{"formula": "bond scission of adsorbed CH3O that gives CH3* and O* on molybdenum (111)", "xc": "harmonic transition-state theory on optB88-vdW//rev-vdW-DF2", "remark": "the same calculation in rev-vdW-DF2 missed its lab check on barriers", "log10 of the forward rate coefficient in s⁻¹ at 200 °C": 0.3, "log10 of the forward rate coefficient in s⁻¹ at 300 °C": 2.5, "log10 of the forward rate coefficient in s⁻¹ at 400 °C": 4.0, "log10 of the reverse rate constant in s⁻¹ at 300 °C, per site at unit coverages": -6.5}
{"formula": "the reaction CH2C* → CH2* + C* on Ru(0001)", "xc": "harmonic transition-state theory on optB88-vdW//rev-vdW-DF2", "remark": "the same calculation in rev-vdW-DF2 missed its lab check on barriers", "log10 of the forward rate coefficient in s⁻¹ at 200 °C": -2.2, "log10 of the forward rate coefficient in s⁻¹ at 300 °C": 0.5, "log10 of the forward rate coefficient in s⁻¹ at 400 °C": 2.4, "log10 of the reverse rate constant in s⁻¹ at 300 °C, per site at unit coverages": 2.1}
{"formula": "reaction Rh(cod)(Cp)* → Rh(cod)* + (Cp)* on Rh(111) precovered with 10.2 H per nm²", "case": "1.57 nm² cell, cod: 1,5-cyclooctadiene", "xc": "harmonic transition-state theory on RPBE//rev-vdW-DF2", "remark": "the saddle is mainly another motion than the bond's breaking; may be too fast, as any rise to the separated fragments isn't counted; the reactant is unbound in this method, so this means little", "log10 of the forward rate coefficient in s⁻¹ at 200 °C": 4.5, "log10 of the forward rate coefficient in s⁻¹ at 300 °C": 5.9, "log10 of the forward rate coefficient in s⁻¹ at 400 °C": 6.9}
{"formula": "splitting of adsorbed TaCl3 into adsorbed TaCl2 and one chlorine adatom on the nitrogen-terminated (10-11) plane of epsilon-phase TaN", "xc": "harmonic transition-state theory on RPBE//rev-vdW-DF2", "remark": "may be bound too weakly, as this method favours another spin", "log10 of the forward rate coefficient in s⁻¹ at 200 °C": 9.3, "log10 of the forward rate coefficient in s⁻¹ at 300 °C": 9.9, "log10 of the forward rate coefficient in s⁻¹ at 400 °C": 10.3, "log10 of the reverse rate constant in s⁻¹ at 300 °C, per site at unit coverages": 5.0, "log10 of the reactive sticking probability at 300 °C": 0.0}
{"formula": "bond scission of adsorbed CH3NH2 that gives CH3NH* and H* on iridium (111)", "xc": "harmonic transition-state theory on RPBE//rev-vdW-DF2", "log10 of the forward rate coefficient in s⁻¹ at 200 °C": 1.7, "log10 of the forward rate coefficient in s⁻¹ at 300 °C": 3.7, "log10 of the forward rate coefficient in s⁻¹ at 400 °C": 5.1, "log10 of the reverse rate constant in s⁻¹ at 300 °C, per site at unit coverages": 6.6, "log10 of the reactive sticking probability at 300 °C": -7.5}
{"formula": "I loss from SiHI* to give SiH* and I* on the Si-terminated (210) facet of TiSi (axis convention b < c < a)", "xc": "harmonic transition-state theory on r2SCAN+rVV10//rev-vdW-DF2", "remark": "the same calculation in rev-vdW-DF2 missed its lab check on barriers; the saddle has no imaginary mode on a rigid slab", "log10 of the forward rate coefficient in s⁻¹ at 200 °C": 9.8, "log10 of the forward rate coefficient in s⁻¹ at 300 °C": 10.3, "log10 of the forward rate coefficient in s⁻¹ at 400 °C": 10.6, "log10 of the reverse rate constant in s⁻¹ at 300 °C, per site at unit coverages": 11.3}
{"formula": "reaction Al(C2H5)3* → Al(C2H5)2* + C2H5* on Al/Ni-terminated NiAl(110) precovered with 6.4 Cl per nm²", "case": "0.94 nm² cell", "xc": "harmonic transition-state theory on optB88-vdW//rev-vdW-DF2", "remark": "the same calculation in rev-vdW-DF2 missed its lab check on clean surfaces' barriers; the layer rearranges into a higher form than its reference, and a lower one may exist; it may split as it lands; the search may have missed a lower arrangement of the layer; may be too fast, as any rise to the separated fragments isn't counted", "log10 of the forward rate coefficient in s⁻¹ at 200 °C": 9.0, "log10 of the forward rate coefficient in s⁻¹ at 300 °C": 9.4, "log10 of the forward rate coefficient in s⁻¹ at 400 °C": 9.8}